First-principles data

With HSE06 on r2SCAN geometries, we obtain for an O atom (bonded to 3 Ga at 1.91 to 1.93 Å) in amorphous gallium zinc oxide with an atomic Ga:Zn ratio of 2:1 (quenched structure 8, no defects) (remark: such values missed their lab check; a learned potential made the glass) a ¹⁷O NMR quadrupolar coupling parameter C_Q of 6.41 MHz.
Calculations on an In atom (bonded to 5 O; 3.04 Å from the defect) at interstitial H (charge -1; as a hydroxyl; nearest metals Zn at 2.3 Å, Zn at 2.4 Å, Zn at 2.7 Å, In at 2.7 Å and In at 3.0 Å) in amorphous indium zinc oxide with an atomic In:Zn ratio of 2:1 with HSE06 on r2SCAN geometries (remark: such values missed their lab check, which had only other elements; a learned potential made the glass; it may ionize in a larger cell; metals trap two of the electrons, and in HSE06 such forms are almost never as stable as charge +1) yield a ¹¹⁵In nuclear quadrupole coupling constant (C_Q) of -208 MHz.
With r2SCAN+rVV10//rev-vdW-DF2, we obtain for the reaction CH3OH* → CH3O* + H* on Ru(0001) precovered with 9.8 CO per nm² (1.02 nm² cell) (remark: the same calculation in rev-vdW-DF2 missed its lab check on clean surfaces' barriers; the barrier may be too high, as the path starts above the reactants' lowest state) an activation energy from the adsorbed reactant of 1.05 eV, an Ea,rev (from separately adsorbed products) of 1.53 eV and an ETS(covered) − ETS(clean), both relative to the gas phase of -0.05 eV.
Calculations on the reaction Te (adatom) + Si (top layer) → Te (top layer) + Si (adatom) (incorporation of an adatom) on bare Si(001)-(2×1) surface, biaxial strain −3.0% (slab model with a 2.22 nm² lateral cell) with rev-vdW-DF2//r2SCAN+rVV10 (remark: not checked against measurements) yield an energy of incorporation, negative when favorable of 0.16 eV.
Calculations on an ordered monolayer of the amine C8H19N (R-NH2 → RNH2*, R = octyl) on bare Nb(110) (3.72 molecules per nm², 2 per cell) with rev-vdW-DF2 yield a tail gauche bond count of 0 per cell, a ⟨N_bonds⟩ (molecule–surface) of 1 per molecule and an average adsorbate–substrate bond length d(N–Nb) of 2.35 Å.
With HSE06-D3(BJ)//r2SCAN+rVV10 with a ωB97M-V cluster correction, we obtain for the etch step (*O)2SiF2 + H2O(g) → (*O)SiF2(OH) + *OH (H2O breaking the Si-O back bond; once the site has reacted with 1 HF) on (10-10) α-quartz SiO2 bearing 7.6 vicinal OH groups per nm² (simulation box with 1.31 nm² in-plane area) (remark: r2SCAN+rVV10 missed its lab check on barriers; a higher saddle may lie on the way) an E(TS) − E(adsorbed reactants) of 1.38 eV, a transition-state energy relative to the separated reactants of 0.71 eV and an Ea (reverse) of 1.10 eV.
Calculations on the reaction RuCp2* → Ru(Cp)* + (Cp)* on Al/Ru-terminated RuAl(110) with RPBE//rev-vdW-DF2 (remark: this method puts whole depositions too far uphill) yield a reaction energy for separately adsorbed reactants and products of -1.23 eV.
With ωB97M-V/SMD//B3LYP-D4 with no outer waters, we obtain for the complexation of [La(SO4)(H2O)8]⁺ by SO4²⁻ in aqueous solution, forming [La(SO4)2(H2O)7]⁻ and releasing H2O (ligand, in any protonation state: sulfate) (remark: this method missed its lab check; the method's mean absolute error on like measurements is 9.3 log units) a log10 of the association constant at 25 °C of 7.3 and a standard Gibbs free energy of reaction at 25 °C of -41.5 kJ mol⁻¹.
Calculations on Cl_O in the TiN(001)/a-Ta2O5/TiN(001) stack with 5.2 excess O per nm² (at interface 1, 2.2 Å away from the last atomic plane of the electrode, bonded to 1×Ta and 1×Ti, 8.6×10¹³ cm⁻²) with DFT (PBEsol) (remark: one site in one model; not checked against measurements) yield a formation energy at the Fermi energy of the electrode, using Cl2 and O2 molecules as chemical potential references of 2.60 eV.
Calculations on an In atom (bonded to 6 O at 2.08 to 2.43 Å) in amorphous mixed oxide of indium, gallium and zinc in the atomic proportions 2:1:2 (quenched structure 7, no defects) with DFT (r2SCAN) (remark: such values missed their lab check, which had only other elements; a learned potential made the glass) yield a ¹¹⁵In nuclear quadrupole coupling constant (C_Q) of -228 MHz and an asymmetry ηQ of the quadrupole coupling tensor of 0.78.
With hybrid DFT (HSE06), we obtain for N_i near the a-Al2O3/a-InGaZn4O7 interface (1.7 Å into amorphous InGaZn4O7 from interface 1, bonded to 1 Al + 2 O at charge +3 and to 1 O + 3 Zn at charge -1) (remark: one site in one model; one charge is only metastable; the glass itself may hold the carrier; not converged with the cell's size; its depth differs with its charge; this method missed its lab check; includes rebonding) a mass-weighted displacement ΔQ between charge states +2 and 0 of 23.4 amu^½ Å.
Calculations on the surface step Al(C2H5)I2* → AlI2* + C2H5* on aluminum/copper-terminated η2-CuAl(001), cell axes b < c < a with optB88-vdW//rev-vdW-DF2 (remark: this method puts whole depositions too far uphill) yield a reaction energy for separately adsorbed reactants and products of 0.10 eV.